DFT results

Formula  Symmetry  System  Method  Near-Fermi-level density of states (DOS, window half-width ≈ 0.2 eV) [states/eV per atom]  Spin polarization around the Fermi energy [%]  Highest spin moment of any atom [μB]  Energy relative to the unstrained structure [meV per atom]  Mean in-plane stress (negative in compression) [GPa]
Mn-Co-Pt-Ni compound MnCoPtNi  Imma  biaxially strained by -3% in the (001) plane, cell otherwise fixed  DFT (PBEsol)  1.203  16.28  2.713  37.44  -16.97